Calculated properties

r2SCAN gives a neutral Al interstitial in GaAl5P5As [Pm] (24-atom cell) a maximum change in position of a host atom of 1.665 Å.

PBEsol predicts that the (10-11) surface of lithium strontium silver phosphide (Li2SrAg2P2) [R-3m] (t_film = 11.0 Å) has an electron affinity χ of 3.15 eV.

r2SCAN predicts that an atomically thin sheet of Pb2CdO2I2 has an electron affinity χ of 2.92 eV.

LDA predicts that the (110) surface of Pt-Ni-Cu compound Pt5Ni4Cu [P4/mmm] (t_film = 7.6 Å) has an E_vac − EF of 5.38 eV.

HSE06 predicts that neutral interstitial H (H_i) in Zn3Se2Te [P3m1] (calculated in a cell of 48 atoms) has a calculated width of the largest electronic gap close to EF of 0.386 eV and a calculated electronic gap between occupied and empty levels of 0.000 eV.

HSE06 gives Cd substituting for In (CdIn) in InB4P5 [Imm2] (1 in every 5 substituted) a DOS near EF (about ±0.4 eV) of 0.077 states/eV per atom.

PET-OMat-S+D3(BJ) (machine-learned potential) predicts that ordered Hg0.2Zn0.8S0.8Te0.2 [Cm] has a volume per atom of 21.9 Å^3/atom.

rVV10 predicts that In substituting for Ta (InTa) in tantalum sulfide (TaS2) [R-3m] (doped with 8.33% indium) (remark: doubtful: the cells may differ in a second way, such as a distortion that only some of them made, so their differences needn't come from the stated change) has a DOS near EF (about ±0.4 eV) of 0.339 states/eV per atom.